First-principles data

Ti4RuAg [#123] | r2SCAN | plasma frequency 3.42 eV | rms band velocity at the Fermi level 4.00 ×10⁵ m/s | resistivity–mean free path product (ρλ) 17.5 ×10⁻¹⁶ Ω m² | smallest principal plasma frequency 2.39 eV | ħω_p (max) 3.83 eV | resistivity–mean free path product along the best axis 13.8 ×10⁻¹⁶ Ω m²
MnRh2Al8 [#71] | r2SCAN | plasma frequency 2.78 eV | rms band velocity at the Fermi level 4.65 ×10⁵ m/s | resistivity–mean free path product (ρλ) 32.7 ×10⁻¹⁶ Ω m² | smallest principal plasma frequency 1.70 eV | ħω_p (max) 3.95 eV | resistivity–mean free path product along the best axis 18.3 ×10⁻¹⁶ Ω m²